| Crystal | Symmetry | System | Theory | Remark | Result |
|---|---|---|---|---|---|
| ferroelectric orthorhombic hafnium oxide | - | +2% biaxial strain in the (001) plane | DFT-LDA | - | hole effective mass (harmonic mean over directions) 1.832 m₀ |
| LaScAl₂O₆ | R32, rhombohedral | - | GGA-PBE | - | hole effective mass (harmonic mean over directions) 1.017 m₀ |
| gallium telluride | - | two-dimensional structure | PBE+D3(BJ) | - | hole effective mass (harmonic mean over directions) 2.155 m₀ |
| Cs₂GeSe₃ | C2/m, monoclinic | - | GGA-PBEsol | - | hole effective mass (harmonic mean over directions) 1.423 m₀ |
| Mo4SSe7 | Pm | +2.4% uniaxial strain along [100] | PBE+D3(BJ) | - | hole effective mass (harmonic mean over directions) 0.839 m₀; E(ε) − E(0) 5.684 meV atom⁻¹; stress along the uniaxial loading direction (positive for tension) 4.008 GPa |
| SrCaTi₂O₆ | I4̄2m, tetragonal | - | WC | doubtful | hole effective mass (harmonic mean over directions) 1.930 m₀ |
| AlBAs₂ | I2₁2₁2₁, orthorhombic | -3% uniaxial strain along [001] | GGA-PBEsol | - | hole effective mass (harmonic mean over directions) 0.246 m₀; E(ε) − E(0) 4.867 meV atom⁻¹; stress along the uniaxial loading direction (positive for tension) -2.797 GPa |
| In₃AlP₂As₂ | R3m, rhombohedral | on the lattice of Ga3AlP2As2 | GGA-PBE | - | hole effective mass (harmonic mean over directions) 0.214 m₀ |
| hexagonal boron nitride | - | +1.5% uniaxial strain along [1-100], other dimensions held | DFT-LDA | doubtful | hole effective mass (harmonic mean over directions) 1.015 m₀ |
| PZT 50/50 | P4/mmm, tetragonal | - | GGA-PBE | - | hole effective mass (harmonic mean over directions) 0.426 m₀ |
| SnSi₇C₈ | Pm, monoclinic | -0.75% biaxial strain in the (001) plane | GGA-PBE | - | hole effective mass (harmonic mean over directions) 0.666 m₀; E(ε) − E(0) 2.132 meV atom⁻¹; mean biaxial stress (tension positive) -4.046 GPa |
| TiWO₅ | Pmc2₁, orthorhombic | +0.75% shear strain between [001] and [010] | GGA-PBEsol | doubtful: the cell may not be fully relaxed | hole effective mass (harmonic mean over directions) 1.708 m₀ |